DFT results

r²SCAN+rVV10 predicts that Sn-doped polar orthorhombic HfO2 (Pca2₁) with Sn on 6.25% of cation sites ((001) epitaxial film, biaxial strain of 0%, alloy modelled by one Hf30Sn2O64 SQS, spatially uniform switching by oxygen transit through the metal planes, via Pbcm) (remark: not checked against measurements) has a ferroelectric switching barrier of 168.2 meV per formula unit, a reaction energy of polarization switching, E_final − E_initial, without dopant rearrangement of 0.2 meV per formula unit and a half of the polarisation reversal 2P_s along the c-axis of 69.5 μC cm⁻².
r2SCAN meta-GGA predicts that wurtzite GaN co-doped with Mg (12.5% of cation sites) and Mo (4.17% of cation sites) (stress-free, one Ga40Mg6Mo2N48 SQS, homogeneous ferroelectric reversal along the path through the layered-hexagonal nonpolar reference) (remark: not checked against measurements) has a ferroelectric switching barrier of 339.8 meV per formula unit, a reaction energy of polarization switching, E_final − E_initial, without dopant rearrangement of 6.0 meV per formula unit and a half of the polarisation reversal 2P_s along the c-axis of 129.4 μC cm⁻².